Mg$_{3}$ZnO$_{4}$ in #156 (under uniaxial strain of -2% in the [0001] direction) was studied in PBEsol0, where its computed lowest direct bandgap equals 4.528 eV.
SrAsH in #11 (+1.6% biaxial strain parallel to (010)) was studied in DFT (r2SCAN), where its total energy per atom referenced to zero strain equals 2.385 meV atom⁻¹ and its mean in-plane stress σ$_{∥}$ (positive = tensile) equals 1.043 GPa.